Calculated properties

Compound	System	Theory	Remark	Stable charge with the Fermi level at the VBM of 4H-SiC [e]	Stable charge with the Fermi level at the CBM of 4H-SiC [e]
a Si vacancy near the interface of SiO2 on the polar faces of 4H-SiC (model 3)	3.2 Å into the 4H-SiC from interface 1, the Si face, (0001), of 4H-SiC against SiO2, at a site bonded to 4 C	HISS	one site in one model; shallow levels aren't counted; the defect moves or rebonds away from this site	2	-3